Relaxed structures from a DFT study of Cd on Zn's site in Zn2SnO4 (P4122)

They can include metastable forms and reference structures, such as a clean host or a free molecule. Learned potentials proposed many of the starting structures, and made any amorphous part.

A periodic cell (CdO64Sn16Zn31, charge +2), relaxed in HSE06 with forces of up to 0.28 eV/Å left:
112
Lattice="6.133 6.133 -8.6148 6.133 -6.133 -8.6148 -6.133 6.133 -8.6148" pbc="T T T"
Zn 4.716 5.986 -23.667
O 4.498 3.156 -21.627
O 4.535 6.03 -21.612
Zn 6.032 4.574 -21.509
O 7.715 3.201 -21.44
Zn 4.573 7.658 -20.466
O 2.917 4.561 -19.484
Sn 7.603 3.085 -19.375
O 6.212 4.564 -19.437
O 2.941 1.592 -19.319
O 6.237 1.594 -19.32
O 9.114 1.623 -19.273
O 2.914 7.734 -19.303
Zn 4.576 4.609 -18.316
O 1.558 0.146 -17.268
O 7.74 0.08 -17.263
Sn 3.136 1.45 -17.285
O 1.578 2.903 -17.313
O 7.804 2.956 -17.313
O 1.551 6.241 -17.311
O 1.562 9.082 -17.317
O 4.601 0.082 -17.211
Zn 6.163 1.395 -17.226
Sn 9.223 1.413 -17.235
O 4.597 2.974 -17.178
O 4.528 6.223 -17.182
Sn 3.05 7.611 -17.239
O 10.771 0.089 -17.089
Zn 1.621 4.648 -16.267
Zn 7.625 4.613 -16.191
O 3.379 1.601 -15.263
O 9.442 1.547 -15.15
O 3.191 7.73 -15.179
Zn 4.771 0.041 -15.083
O 6.135 1.62 -15.145
Sn 4.754 3.11 -15.102
Zn 4.733 6.178 -15.09
O -0.118 7.62 -15.118
Sn -1.502 9.125 -15.08
O -0.142 10.552 -15.056
O 3.186 -1.573 -15.011
O 6.037 -1.542 -15.025
O 0.095 4.159 -15.01
O 3.158 4.505 -14.957
O 6.062 4.624 -15.025
Zn -1.508 6.19 -15.04
Cd 1.51 2.349 -14.497
O 0.937 0.373 -14.274
Zn 7.679 1.562 -13.956
Zn 1.543 7.702 -14.022
O -1.607 3.179 -13.062
O 4.532 -2.894 -13.027
Sn 3.045 -1.435 -12.981
O 1.391 -0.128 -13.002
O 4.506 -0.044 -12.983
O 4.557 3.246 -13.025
O -1.546 6.027 -12.99
O 4.594 6.107 -12.997
Sn 9.158 -1.451 -12.933
Zn 6.094 -1.36 -12.924
O 7.683 -0.068 -12.877
Sn -3.073 4.697 -12.868
Zn 0.026 4.789 -12.868
Sn 3.111 4.771 -12.863
Zn 6.144 4.767 -12.913
O 1.594 6.12 -12.857
O 7.689 -2.92 -12.839
O 7.723 3.22 -12.824
O 1.586 3.403 -12.694
Zn 4.546 1.59 -11.867
Zn -1.52 7.674 -11.83
O 2.884 -1.494 -10.915
O 6.22 -4.543 -10.797
Sn 7.586 -3.049 -10.79
O 6.199 -1.571 -10.82
Zn 7.499 0.03 -10.792
Sn 7.548 3.076 -10.752
O -3.206 4.56 -10.837
O 0.068 4.598 -10.775
O 2.967 4.609 -10.793
O 6.208 4.589 -10.804
Zn 1.39 6.151 -10.758
Zn 1.303 0.028 -10.727
O 0.062 1.61 -10.729
O 2.889 1.583 -10.69
O 6.173 1.587 -10.726
Sn 1.441 3.115 -10.708
Zn 4.567 -1.511 -9.752
Zn -1.552 4.58 -9.671
Zn 4.605 4.554 -9.658
Zn 6.111 -4.758 -8.833
O 1.533 0.088 -8.676
O 1.579 2.929 -8.679
Zn -0.035 1.419 -8.611
Sn 3.046 1.419 -8.64
Zn 6.108 1.397 -8.619
O 4.626 -3.247 -8.5
O 4.533 0.023 -8.524
O -1.587 2.94 -8.529
O 4.523 2.885 -8.532
Zn 1.522 4.578 -7.524
Zn -4.624 4.657 -7.497
O 3.149 1.552 -6.564
Sn 4.502 -2.955 -6.491
O -0.093 1.607 -6.516
Sn -1.459 3.095 -6.475
O 3.16 -1.493 -6.365
O 3.173 4.52 -6.372
Zn 1.503 1.56 -5.375
O 1.591 -0.063 -4.249
Zn -1.558 1.601 -3.281
Zn 1.414 0.001 -2.164

A periodic cell (CdO64Sn16Zn31, charge +1, net moment 1 μB), relaxed in HSE06 with forces of up to 0.13 eV/Å left:
112
Lattice="6.133 6.133 -8.6148 6.133 -6.133 -8.6148 -6.133 6.133 -8.6148" pbc="T T T"
Zn 4.687 6.132 -23.699
O 6.079 4.572 -23.589
O 4.606 3.244 -21.616
O 4.574 6.055 -21.581
Zn 6.093 4.642 -21.516
O 7.719 3.162 -21.43
O 6.196 4.547 -19.457
O 2.929 4.561 -19.48
Sn 7.578 3.041 -19.368
O 2.94 1.594 -19.315
O 6.207 1.567 -19.332
O 9.068 1.578 -19.292
O 2.931 7.722 -19.291
Zn 4.561 4.584 -18.3
O 1.589 0.081 -17.271
O 7.706 0.069 -17.28
Sn 3.097 1.446 -17.269
O 1.606 2.929 -17.326
O 7.703 2.93 -17.323
O 1.575 6.209 -17.278
O 1.587 9.069 -17.317
O 4.574 0.067 -17.199
O 10.677 0.061 -17.186
Zn 6.14 1.379 -17.219
Sn 9.193 1.439 -17.235
O 4.571 2.945 -17.156
O 4.564 6.209 -17.184
Zn 0.007 7.521 -17.232
Sn 3.068 7.575 -17.234
Zn 1.557 4.579 -16.156
Zn 7.684 4.572 -16.149
O -0.2 1.562 -15.232
O 3.311 1.554 -15.231
O 9.298 1.595 -15.178
O 3.213 7.716 -15.174
Zn 4.754 0.001 -15.083
O 6.071 1.576 -15.123
Sn -1.492 3.093 -15.108
Sn 4.715 3.08 -15.09
Zn -1.371 6.136 -15.077
Zn 4.752 6.136 -15.078
O -0.074 7.721 -15.127
Sn -1.446 9.199 -15.091
O 3.199 -1.605 -14.959
O 6.057 -1.567 -15.01
O 9.346 -1.583 -14.971
O -0.079 4.548 -15.036
O 3.2 4.533 -14.975
O 6.066 4.574 -15.023
Cd 1.536 1.561 -14.019
Zn 7.678 1.577 -13.997
Zn 1.563 7.664 -14.014
O 4.573 -2.956 -13.01
O 4.503 -0.082 -12.952
O -1.591 3.2 -13.036
O 4.535 3.195 -13.023
O -1.567 6.065 -12.98
O 4.578 6.062 -12.975
Sn 3.087 -1.525 -12.904
Zn 6.131 -1.373 -12.921
Sn 9.186 -1.411 -12.914
O 7.693 -0.058 -12.871
Sn -3.062 4.697 -12.918
Sn 3.082 4.714 -12.91
Zn 6.144 4.748 -12.921
Zn 0.004 4.758 -12.923
O 1.583 6.075 -12.867
O 7.744 -2.92 -12.831
O 1.49 -0.236 -12.802
O 7.716 3.215 -12.826
O 1.563 3.304 -12.766
Zn -1.551 1.57 -11.842
Zn 4.583 1.566 -11.838
Zn -1.538 7.664 -11.836
Zn 4.59 7.665 -11.831
O 2.921 -1.597 -10.852
O -3.201 4.552 -10.862
Sn 7.58 -3.059 -10.766
O 6.206 -1.57 -10.831
Zn 7.512 0.009 -10.759
Sn 7.578 3.072 -10.766
O 0.066 4.57 -10.8
O 2.94 4.556 -10.847
O 6.214 4.565 -10.818
Zn 1.38 6.128 -10.767
O 6.219 -4.557 -10.717
Zn 1.391 -0.015 -10.699
O 0.09 1.573 -10.727
O 2.913 1.576 -10.68
O 6.205 1.58 -10.716
Sn 1.437 3.091 -10.733
Zn 4.584 -1.548 -9.69
Zn -1.557 4.579 -9.693
Zn 4.583 4.587 -9.707
O 1.575 0.074 -8.66
O 1.591 2.929 -8.687
Zn 6.12 -4.763 -8.649
O 4.56 0.084 -8.566
Zn -0.005 1.397 -8.612
Sn 3.071 1.447 -8.609
O 4.508 -3.183 -8.547
O -1.58 2.929 -8.522
O 4.553 2.943 -8.522
Zn -4.551 4.581 -7.547
Zn 1.548 4.59 -7.533
O -0.064 1.576 -6.516
O 3.208 1.601 -6.546
Sn -1.431 3.063 -6.468
O 3.188 -1.556 -6.368
Zn 1.552 1.551 -5.378
O 1.582 -0.066 -4.253
Zn 1.395 -0.001 -2.157
